{"compound": "LaAuGe (lanthanum gold germanide)", "system": "(112̄0)-oriented slab, ca. 9 Å thick, in the ordered crystal's own setting, outermost Au sites occupied by Ag", "method": "DFT-PBEsol", "mean NN distance [Å]": 2.736, "thickness between the outermost atoms [Å]": 6.767, "d_NN between a substituted site and the rest of the film [Å]": 2.533}